{"formula": "gaseous BiOF⁻", "case": "doublet, anion of: fluorooxobismuth", "xc": "ωB97X-D3(BJ)", "E_ZPE [eV]": 0.084}